First-principles data

a-ZrO₂/a-Al₂O₃ stack, O vacancy (charge +1; spin moment 1 μB; 1.8 Å into the amorphous ZrO2 from the interface; nearest its centre are O at 2.0 Å, Zr at 2.2 Å and O at 2.3 Å) in a stack
functional: PBEsol on HSE06 geometries
remark: atoms' shifts narrowly missed their lab check; one small model of the interface
defect-induced initial-state Zr 3d core-level shift for one atom 2.5 Å from the defect center: 0.24 eV
defect-induced initial-state O 1s core-level shift for one atom 2.7 Å from the defect center: 0.19 eV
defect-induced initial-state Zr 3d core-level shift for one atom 2.8 Å from the defect center: -0.02 eV
defect-induced O 1s core-level binding energy shift (initial-state approximation, single atom at 3.0 Å from the defect centre, lower-valued of 2 groups there): 0.32 eV
defect-induced chemical shift of the oxygen 1s binding energy (initial state, one atom, higher-valued of 2 environments at 3.0 Å from the defect centre): 0.53 eV
defect-induced initial-state O 1s core-level shift for one atom 3.1 Å from the defect center: 0.11 eV